formula, case, method, remark, harmonic frequency [cm⁻¹], vibrational wavenumber in the harmonic approximation with hydrogen exchanged for deuterium [cm⁻¹]
α-cristobalite SiO2(101) surface with 4.9 single silanol groups per nm², "band of the torsion of OH bonded to Si (one mode per cell) at the reacting site after the step Mg-O-H* + HfCl4 → Mg-O-HfCl3* + HCl (earlier: MgCp2 binds at O-H and loses Cp as CpH, then H2O replaces the grafted group's Cp with OH, releasing CpH), in-plane cell area of 1.6 nm²", r2SCAN+rVV10, "such values missed their lab check in r2SCAN+rVV10; the product may have lower forms; less sure, as it couples to atoms that were held", 455, 335